Calculated properties

r2SCAN+rVV10 run on tetragonal Na₆HCl₃ (P4mm, tetragonal) finished: computed energy gap = 0.00 eV
an optimally tuned hybrid with spin-orbit coupling run on Li2LaO2(OH) (P21/m) finished: computed energy gap = 6.05 eV
HSE06 hybrid DFT run on orthorhombic VNa₅S₄Cl₂ (Amm2, orthorhombic) finished: computed energy gap = 2.41 eV
HSE06 hybrid DFT run on Rb2Sn(OH)6 (R-3) finished: computed energy gap = 5.70 eV
GW (G0W0 from r2SCAN) run on ScRhTe (F-43m), start: r²SCAN finished: computed energy gap = 0.73 eV
GGA-PBE run on tetragonal NbCsOS₂ (P4mm, tetragonal) finished: computed energy gap = 0.00 eV
HSE06 hybrid DFT run on triclinic Hg₃Ge₃Si₅O₁₇ (P1, triclinic) finished: computed energy gap = 3.11 eV
DD-RSH-CAM with spin-orbit coupling run on tetragonal Ga₂SrI₄ (I4/mmm, tetragonal) finished: computed energy gap = 2.29 eV
r2SCAN meta-GGA run on tetragonal AlOsTa (P4/nmm, tetragonal) finished: computed energy gap = 0.00 eV
HSE06 hybrid DFT run on tetragonal Al₂LiSbSe₂ (I4̄m2, tetragonal) finished: computed energy gap = 1.61 eV
r2SCAN meta-GGA run on monoclinic WTlCsO₄ (C2/c, monoclinic) finished: computed energy gap = 4.22 eV
G0W0 with spin-orbit coupling run on matlockite-type lead fluorobromide finished: computed energy gap = 4.00 eV
HSE06 hybrid DFT run on tetragonal TaGaZn₂N₄ (I4̄, tetragonal) finished: computed energy gap = 3.67 eV
r2SCAN meta-GGA run on trigonal PbPtRh₃Sb₃ (P3m1, trigonal) finished: computed energy gap = 0.00 eV
HSE06 hybrid DFT run on monoclinic MoB₂O₆ (Cm, monoclinic) finished: computed energy gap = 4.29 eV
HSE06 hybrid DFT run on Ca3AsP (R-3) finished: computed energy gap = 2.04 eV
HSE06 hybrid DFT run on hexagonal SnCuSm₃S₇ (P6₃, hexagonal) (remark: 4f levels left out) finished: computed energy gap = 2.65 eV
DD-RSH-CAM with spin-orbit coupling run on trigonal SnMg₂Cl₆ (P3̄1m, trigonal) finished: computed energy gap = 5.26 eV
GGA-PBEsol run on cubic Be₄MoTi (F4̄3m, cubic) finished: computed energy gap = 0.00 eV
r2SCAN meta-GGA run on monoclinic HfZrO₄ (HZO) (Pc, monoclinic) finished: computed energy gap = 4.53 eV
HSE06 hybrid DFT run on KNa2Bi (Fm-3m) finished: computed energy gap = 0.53 eV
HSE06 hybrid DFT run on orthorhombic Ta₂O₄IBr (Amm2, orthorhombic) finished: computed energy gap = 1.55 eV
DD-r2SCANH with spin-orbit coupling run on rhombohedral Cu₃Rb₃As₂ (R3̄m, rhombohedral) finished: computed energy gap = 2.43 eV
HSE06 hybrid DFT run on triclinic CsAsCl₆ (P1, triclinic) finished: computed energy gap = 3.79 eV
HSE06 hybrid DFT run on Rb3NaV2O7 (C2/m) finished: computed energy gap = 5.07 eV
r2SCAN meta-GGA run on monoclinic PbRb₂GeBr₆ (Pc, monoclinic) finished: computed energy gap = 2.53 eV
r2SCAN meta-GGA run on α-germanium telluride (R3m, rhombohedral) finished: computed energy gap = 0.58 eV [experiment: optical gap 0.8 eV (crystalline, approximate absorption edge, probably Burstein-shifted above the true gap)]
optB86b-vdW run on rhombohedral In₂Tl₃Cl₇ (R3, rhombohedral) finished: computed energy gap = 2.41 eV
HSE06 hybrid DFT run on Li4BN2(N3) (Cmmm) finished: computed energy gap = 3.42 eV
HSE06 hybrid DFT run on monoclinic Ga₂InCs₃S₆ (C2/c, monoclinic) finished: computed energy gap = 4.03 eV
r2SCAN+rVV10 run on monoclinic La₃Ge₂BrCl₂ (C2/m, monoclinic), no spin finished: computed energy gap = 0.00 eV
r2SCAN meta-GGA run on hexagonal Al₄Ru₂Th₃ (P6̄, hexagonal) finished: computed energy gap = 0.00 eV